We ran r2SCAN on Cu6MoO8(110) surface (space group No. 200) (remark: may be polar) and found that its surface energy σ is 1.1 J/m².
We ran r2SCAN on Sr2ZnGeSi2 (space group No. 25) and found that its electrical resistivity at 300 K is 51 uOhm cm.